Calculated properties

| Compound | Symmetry | System | Theory | Remark | Surface energy [J/m2] |
|---|---|---|---|---|---|
| CsPt2Bi2(1 0 3) slab | I4/mmm | - | r²SCAN+rVV10 | perhaps lowered by a distortion | 0.34 |
| W2OsB2(2 2 1) slab | Pnnm | - | r²SCAN | - | 2.54 |
| C14 Ta2Ni3Si(10-13) slab | - | - | r²SCAN | - | 2.79 |
| MoF6 | Pnma | (210) surface | r²SCAN+rVV10 | - | 0.12 |